{"formula": "ordered YIn0.5Ga0.5N2", "sg": "R3m, No. 160", "xc": "PBEsol", "calculated density [g/cm^3]": 6.868, "average nearest-neighbour interatomic distance [Å]": 2.306, "a [Å]": 3.324, "unit cell dimension c [Å]": 31.71, "mean distance d_avg of the 6 nearest atoms from the In site [Å]": 2.347}
{"formula": "ordered Cd0.75Hg0.25Se0.75Te0.25", "sg": "P3m1, No. 156", "xc": "Stillinger-Weber (force field)", "volume [Å^3/atom]": 29.1}
{"formula": "GeBi2S2Te2", "case": "two-dimensional (2D) nanosheet", "xc": "HSE06", "remark": "doubtful: the step to a band edge, which was taken from another method's bands, may not hold here", "ionization energy [eV]": 5.34}
{"formula": "FeCoPdNi", "sg": "Pmm2, No. 25", "xc": "EAM (force field)", "volume [Å^3/atom]": 12.3}